| Compound | Space group | System | Functional | Remark | ΔE_f [eV] |
|---|---|---|---|---|---|
| Mg4Ag3Au | Im-3m | neutral Mg-on-Ag antisite, 64 atoms per supercell, pure elements as reference | MACE-MPA-0 (machine-learned potential) | - | 0.53 |
| NaSbO2 | C2/c | neutral O vacancy, 32 atoms per supercell, pure elements as reference | DFT (PBEsol) | - | 3.75 |
| Ti3Ta3Al2C4 | P-3m1 | neutral Ti vacancy (3-fold site), 48 atoms per supercell, pure elements as reference | DFT (PBEsol) | doubtful | 5.37 |
| ZnAl3C3 | R3m | neutral Zn vacancy, 28 atoms per supercell, pure elements as reference | DFT (PBEsol) | - | 3.05 |
| Pb4C3Ge | P-4m2 | neutral C vacancy (site 1 of 2), 32 atoms per supercell, pure elements as reference | DFT (PBEsol) | - | -3.25 |
| LuBi2O4Cl | P4/mmm | neutral Cl vacancy, 32-atom cell, from the pure elements | PET-OMat-S (machine-learned potential) | - | 3.04 |
| YLuTa2O8 | P2 | neutral Li interstitial, 24-atom cell, from the pure elements | DFT (PBEsol) | doubtful: it includes the strain energy of another functional's geometry | 0.57 |
| BeZn2S2Te | Imm2 | neutral Te vacancy, 30-atom cell, from the pure elements | PBE+D3(BJ) | doubtful: it includes the strain energy of another functional's geometry | 2.58 |
| ordered Hf0.5Ti0.5N | P4/mmm | neutral N vacancy (next to 4 Hf and 2 Ti), 32 atoms per supercell, pure elements as reference | DFT-LDA | - | 4.09 |
| tetragonal SiS2 | I-42d | neutral Si-on-S antisite, supercell of 24 atoms, under silicon-rich conditions | PBEsol+D3 | doubtful: it includes the strain energy of another functional's geometry | 2.27 |
| ordered HfGe0.5Si0.5O4 | I-4 | neutral Si-on-Hf antisite (site 2 of 2), 24 atoms per supercell, pure elements as reference | DFT (r2SCAN) | doubtful: it includes the strain energy of another functional's geometry | 7.57 |
| IrTe2 | P-3m1 | neutral Te vacancy, 27-atom cell, Ir-rich | DFT-LDA | doubtful: it includes the strain energy of another functional's geometry | 2.85 |
| ordered PbS0.5Se0.5 | R-3m | neutral S vacancy, 28 atoms per supercell, pure elements as reference | PET-OMat-S (machine-learned potential) | - | 2.10 |
| ordered In0.2Al0.8Sb | Cm | neutral Al vacancy (site 2 of 4), 30 atoms per supercell, pure elements as reference | DFT (PBE) | doubtful | 2.45 |
| ordered Cd0.25Hg0.25Zn0.5S | P3m1 | neutral Cd-on-Hg antisite, 32 atoms per supercell, pure elements as reference | PET-MAD-S 1.6 (machine-learned potential) | - | -1.24 |
| ScInGaAlN4 | P2/m | neutral In-on-Al antisite, 32-atom cell, from the pure elements | DFT (PBE) | doubtful: it includes the strain energy of another functional's geometry | 4.02 |